Simulation summary

OH-terminated α-cristobalite SiO2(101) (4.9 single silanols/nm²), etch step (*O)2(*S)SiF + HF(g) + NH3(g) → (*O)(*S)SiF2 + *OH + NH3(g) (HF breaking the Si-O back bond, with NH3 as the proton's relay; S in place of one of the site's O neighbours), 1.63 nm² slab cell | HSE06-D3(BJ)//r²SCAN+rVV10 (remark: not checked against measurements; a proton is already shared or passed in the adsorbed state) | coadsorption energy of the two molecules before reaction (negative = bound) -1.64 eV